DFT results

harmonic phonons in HSE06 (as a correction to r2SCAN's) gives lithium magnesium germanate (Li2MgGeO4) in Pmn21 a HSE06 mean phonon frequency ⟨ω⟩ of 425 cm-1, a zero-point vibrational energy calculated with HSE06 of 79.0 meV per atom, a phonon ω_min over cell-doubling q (HSE06, < 0 if imaginary) of 83 cm-1, a HSE06 maximum phonon frequency ω_max of 833 cm-1, a HSE06-calculated single-axis √⟨u²⟩ of Ge at T = 0 K of 0.0357 Å and a HSE06 mean force constant of Ge of 618 N/m.
harmonic phonons in HSE06 (as a correction to r2SCAN's) predicts that corundum-type Mg4Ta2O9 in P-3c1 has a HSE06 mean phonon frequency ⟨ω⟩ of 391 cm-1, a zero-point vibrational energy calculated with HSE06 of 72.7 meV per atom, a phonon ω_min over cell-doubling q (HSE06, < 0 if imaginary) of 41 cm-1, a HSE06 maximum phonon frequency ω_max of 830 cm-1, a HSE06-calculated single-axis √⟨u²⟩ of O at T = 0 K of 0.0523 Å and a HSE06 mean force constant of O of 238 N/m.
harmonic phonons in HSE06 (with PBEsol+U's Born charges) predicts that dicalcium cuprate (Ca2CuO3) in Immm has a HSE06 mean phonon frequency ⟨ω⟩ of 301 cm-1, a zero-point vibrational energy calculated with HSE06 of 56.0 meV per atom, a phonon ω_min over cell-doubling q (HSE06, < 0 if imaginary) of 82 cm-1, a HSE06 maximum phonon frequency ω_max of 715 cm-1, a HSE06-calculated single-axis √⟨u²⟩ of O at T = 0 K of 0.0588 Å and a HSE06 mean force constant of O of 155 N/m.
harmonic phonons in HSE06 (as a correction to r2SCAN's, with PBEsol+U's Born charges) predicts that RbGdW2O8 in C2/c has a HSE06 mean phonon frequency ⟨ω⟩ of 363 cm-1, a zero-point vibrational energy calculated with HSE06 of 67.6 meV per atom, a phonon ω_min over cell-doubling q (HSE06, < 0 if imaginary) of 26 cm-1, a HSE06 maximum phonon frequency ω_max of 971 cm-1, a HSE06-calculated single-axis √⟨u²⟩ of O at T = 0 K of 0.0569 Å and a HSE06 mean force constant of O of 262 N/m.
harmonic phonons in HSE06 (as a correction to r2SCAN's) predicts that Li2MoO4 in R-3 has a HSE06 mean phonon frequency ⟨ω⟩ of 408 cm-1, a zero-point vibrational energy calculated with HSE06 of 75.8 meV per atom, a phonon ω_min over cell-doubling q (HSE06, < 0 if imaginary) of 40 cm-1, a HSE06 maximum phonon frequency ω_max of 958 cm-1, a HSE06-calculated single-axis √⟨u²⟩ of O at T = 0 K of 0.0645 Å and a HSE06 mean force constant of O of 276 N/m.
harmonic phonons in HSE06 (as a correction to r2SCAN's) predicts that Sr3Ga3TaSi2O14 in P321 has a HSE06 mean phonon frequency ⟨ω⟩ of 397 cm-1, a zero-point vibrational energy calculated with HSE06 of 73.8 meV per atom, a phonon ω_min over cell-doubling q (HSE06, < 0 if imaginary) of 54 cm-1, a HSE06 maximum phonon frequency ω_max of 1046 cm-1, a HSE06-calculated single-axis √⟨u²⟩ of O at T = 0 K of 0.0586 Å and a HSE06 mean force constant of O of 274 N/m.
harmonic phonons in HSE06 (as a correction to r2SCAN's) predicts that Cu2ZnSiSe2S2 in C2 has a HSE06 mean phonon frequency ⟨ω⟩ of 204 cm-1, a zero-point vibrational energy calculated with HSE06 of 38.0 meV per atom, a phonon ω_min over cell-doubling q (HSE06, < 0 if imaginary) of 55 cm-1 and a HSE06 maximum phonon frequency ω_max of 519 cm-1.
harmonic phonons in HSE06 (with PBEsol+U's Born charges) gives Sr3Fe2O5 in Immm a HSE06 mean phonon frequency ⟨ω⟩ of 259 cm-1, a zero-point vibrational energy calculated with HSE06 of 48.2 meV per atom, a phonon ω_min over cell-doubling q (HSE06, < 0 if imaginary) of 44 cm-1, a HSE06 maximum phonon frequency ω_max of 658 cm-1, a HSE06-calculated single-axis √⟨u²⟩ of Sr at T = 0 K of 0.039 Å and a HSE06 mean force constant of Sr of 118.5 N/m.
harmonic phonons in HSE06 (as a correction to r2SCAN's) gives Ca4Ta2O9 in P-3c1 a HSE06 mean phonon frequency ⟨ω⟩ of 346 cm-1, a zero-point vibrational energy calculated with HSE06 of 64.4 meV per atom, a phonon ω_min over cell-doubling q (HSE06, < 0 if imaginary) of 34 cm-1, a HSE06 maximum phonon frequency ω_max of 788 cm-1, a HSE06-calculated single-axis √⟨u²⟩ of O at T = 0 K of 0.0556 Å and a HSE06 mean force constant of O of 206 N/m.
harmonic phonons in HSE06 (as a correction to r2SCAN's) gives Sr4Ta2O9 in P-3c1 a HSE06 mean phonon frequency ⟨ω⟩ of 313 cm-1, a zero-point vibrational energy calculated with HSE06 of 58.1 meV per atom, a phonon ω_min over cell-doubling q (HSE06, < 0 if imaginary) of 26 cm-1, a HSE06 maximum phonon frequency ω_max of 770 cm-1, a HSE06-calculated single-axis √⟨u²⟩ of O at T = 0 K of 0.0583 Å and a HSE06 mean force constant of O of 193 N/m.
harmonic phonons in HSE06 (with PBEsol+U's Born charges) gives K2V3O8 in P4bm a HSE06 mean phonon frequency ⟨ω⟩ of 372 cm-1, a zero-point vibrational energy calculated with HSE06 of 69.1 meV per atom, a phonon ω_min over cell-doubling q (HSE06, < 0 if imaginary) of 21 cm-1, a HSE06 maximum phonon frequency ω_max of 1097 cm-1, a HSE06 mean force constant of V of 762 N/m and an average vibrational frequency of V (HSE06) of 401 cm-1.
harmonic phonons in HSE06 (as a correction to r2SCAN's) gives Mg2CdZnSe4 in I-42m a HSE06 mean phonon frequency ⟨ω⟩ of 164 cm-1, a zero-point vibrational energy calculated with HSE06 of 30.4 meV per atom, a phonon ω_min over cell-doubling q (HSE06, < 0 if imaginary) of 44 cm-1, a HSE06 maximum phonon frequency ω_max of 329 cm-1 and a HSE06-calculated single-axis √⟨u²⟩ of Zn at T = 0 K of 0.04967 Å.
harmonic phonons in HSE06 (as a correction to r2SCAN's) gives Cu2ZnSiTe2S2 in C2 a HSE06 mean phonon frequency ⟨ω⟩ of 186 cm-1, a zero-point vibrational energy calculated with HSE06 of 34.6 meV per atom, a phonon ω_min over cell-doubling q (HSE06, < 0 if imaginary) of 51 cm-1, a HSE06 maximum phonon frequency ω_max of 499 cm-1 and a HSE06-calculated single-axis √⟨u²⟩ of Zn at T = 0 K of 0.04947 Å.
harmonic phonons in HSE06 (as a correction to r2SCAN's, with PBEsol+U's Born charges) predicts that Nd3FeO6 in Cmc21 has a HSE06 mean phonon frequency ⟨ω⟩ of 308 cm-1, a zero-point vibrational energy calculated with HSE06 of 57.2 meV per atom, a phonon ω_min over cell-doubling q (HSE06, < 0 if imaginary) of 56 cm-1, a HSE06 maximum phonon frequency ω_max of 669 cm-1 and a HSE06 mean force constant of Fe of 339.7 N/m.
harmonic phonons in HSE06 (as a correction to r2SCAN's) predicts that stannite copper zinc silicon sulfide has a HSE06 mean phonon frequency ⟨ω⟩ of 237 cm-1, a zero-point vibrational energy calculated with HSE06 of 44.2 meV per atom, a phonon ω_min over cell-doubling q (HSE06, < 0 if imaginary) of 64 cm-1, a HSE06 maximum phonon frequency ω_max of 547 cm-1 and a HSE06-calculated single-axis √⟨u²⟩ of Zn at T = 0 K of 0.04803 Å.
harmonic phonons in HSE06 (as a correction to r2SCAN's) gives Cu2ZnSiTe2Se2 in C2 a HSE06 mean phonon frequency ⟨ω⟩ of 158 cm-1, a zero-point vibrational energy calculated with HSE06 of 29.4 meV per atom, a phonon ω_min over cell-doubling q (HSE06, < 0 if imaginary) of 45 cm-1, a HSE06 maximum phonon frequency ω_max of 408 cm-1, a HSE06-calculated single-axis √⟨u²⟩ of Te at T = 0 K of 0.0385 Å and a HSE06 mean force constant of Te of 137 N/m.
harmonic phonons in HSE06 (as a correction to r2SCAN's) predicts that wurtz-stannite Li2CdGeO4 has a HSE06 mean phonon frequency ⟨ω⟩ of 383 cm-1, a zero-point vibrational energy calculated with HSE06 of 71.3 meV per atom, a phonon ω_min over cell-doubling q (HSE06, < 0 if imaginary) of 58 cm-1, a HSE06 maximum phonon frequency ω_max of 805 cm-1, a HSE06-calculated single-axis √⟨u²⟩ of Ge at T = 0 K of 0.0363 Å and a HSE06 mean force constant of Ge of 601 N/m.
harmonic phonons in HSE06 (as a correction to r2SCAN's) predicts that Ba2ZnTeO6 in Fm-3m has a HSE06 mean phonon frequency ⟨ω⟩ of 302 cm-1, a zero-point vibrational energy calculated with HSE06 of 56.1 meV per atom, a phonon ω_min over cell-doubling q (HSE06, < 0 if imaginary) of 78 cm-1, a HSE06 maximum phonon frequency ω_max of 736 cm-1, a HSE06-calculated single-axis √⟨u²⟩ of Ba at T = 0 K of 0.0347 Å and a HSE06 mean force constant of Ba of 117.3 N/m.
harmonic phonons in HSE06 (as a correction to r2SCAN's) gives sinhalite (MgAlBO4) a HSE06 mean phonon frequency ⟨ω⟩ of 550.8 cm-1, a zero-point vibrational energy calculated with HSE06 of 102.4 meV per atom, a phonon ω_min over cell-doubling q (HSE06, < 0 if imaginary) of 86 cm-1 and a maximum phonon frequency (HSE06) of 1235 cm-1.
harmonic phonons in HSE06 (as a correction to r2SCAN's, with PBEsol+U's Born charges) gives La3FeO6 in Cmc21 a HSE06 mean phonon frequency ⟨ω⟩ of 288 cm-1, a zero-point vibrational energy calculated with HSE06 of 53.6 meV per atom, a phonon ω_min over cell-doubling q (HSE06, < 0 if imaginary) of 42 cm-1, a HSE06 maximum phonon frequency ω_max of 656 cm-1, a HSE06-calculated single-axis √⟨u²⟩ of O at T = 0 K of 0.0595 Å and a HSE06 mean force constant of O of 145 N/m.
harmonic phonons in HSE06 (as a correction to r2SCAN's) predicts that Li3LuO3 in R-3 has a HSE06 mean phonon frequency ⟨ω⟩ of 376 cm-1, a zero-point vibrational energy calculated with HSE06 of 69.9 meV per atom, a phonon ω_min over cell-doubling q (HSE06, < 0 if imaginary) of 71 cm-1, a HSE06 maximum phonon frequency ω_max of 729 cm-1, a HSE06-calculated single-axis √⟨u²⟩ of Li at T = 0 K of 0.0804 Å and a HSE06 mean force constant of Li of 84.6 N/m.
harmonic phonons in HSE06 (as a correction to r2SCAN's) gives Sr6CaSn(BO3)6 in R-3 a HSE06 mean phonon frequency ⟨ω⟩ of 472 cm-1, a zero-point vibrational energy calculated with HSE06 of 87.8 meV per atom, a phonon ω_min over cell-doubling q (HSE06, < 0 if imaginary) of 59 cm-1, a HSE06 maximum phonon frequency ω_max of 1394 cm-1, a HSE06-calculated single-axis √⟨u²⟩ of Sr at T = 0 K of 0.0424 Å and a HSE06 mean force constant of Sr of 107.5 N/m.
harmonic phonons in HSE06 (as a correction to r2SCAN's, with PBEsol+U's Born charges) gives double perovskite Ba2MnMoO6 in Fm-3m a HSE06 mean phonon frequency ⟨ω⟩ of 291 cm-1, a zero-point vibrational energy calculated with HSE06 of 54.0 meV per atom, a phonon ω_min over cell-doubling q (HSE06, < 0 if imaginary) of 77 cm-1, a HSE06 maximum phonon frequency ω_max of 803 cm-1, a HSE06-calculated single-axis √⟨u²⟩ of O at T = 0 K of 0.0619 Å and a HSE06 mean force constant of O of 169 N/m.
harmonic phonons in HSE06 (as a correction to r2SCAN's, with PBEsol+U's Born charges) gives Rb4Fe2O5 in C2/c a HSE06 mean phonon frequency ⟨ω⟩ of 236 cm-1, a zero-point vibrational energy calculated with HSE06 of 43.9 meV per atom, a phonon ω_min over cell-doubling q (HSE06, < 0 if imaginary) of 23 cm-1, a HSE06 maximum phonon frequency ω_max of 772 cm-1 and a HSE06 mean force constant of Fe of 339.9 N/m.
harmonic phonons in HSE06 (as a correction to r2SCAN's) gives Ca2Zr3O8 in C2/m a HSE06 mean phonon frequency ⟨ω⟩ of 346 cm-1, a zero-point vibrational energy calculated with HSE06 of 64.3 meV per atom, a phonon ω_min over cell-doubling q (HSE06, < 0 if imaginary) of 58 cm-1, a HSE06 maximum phonon frequency ω_max of 695 cm-1, a HSE06-calculated single-axis √⟨u²⟩ of Zr at T = 0 K of 0.0343 Å and a HSE06 mean force constant of Zr of 389 N/m.
harmonic phonons in HSE06 (with PBEsol+U's Born charges) gives orthorhombic CaVO3 in Pnma a HSE06 mean phonon frequency ⟨ω⟩ of 355 cm-1, a zero-point vibrational energy calculated with HSE06 of 66.0 meV per atom, a phonon ω_min over cell-doubling q (HSE06, < 0 if imaginary) of 88 cm-1, a HSE06 maximum phonon frequency ω_max of 840 cm-1, a HSE06-calculated single-axis √⟨u²⟩ of O at T = 0 K of 0.0559 Å and a HSE06 mean force constant of O of 199 N/m.
harmonic phonons in HSE06 (as a correction to r2SCAN's) gives Ti3SnO8 in P2 a HSE06 mean phonon frequency ⟨ω⟩ of 398 cm-1, a zero-point vibrational energy calculated with HSE06 of 74.0 meV per atom, a phonon ω_min over cell-doubling q (HSE06, < 0 if imaginary) of 82 cm-1, a HSE06 maximum phonon frequency ω_max of 841 cm-1, a HSE06-calculated single-axis √⟨u²⟩ of Ti at T = 0 K of 0.0389 Å and a HSE06 mean force constant of Ti of 337 N/m.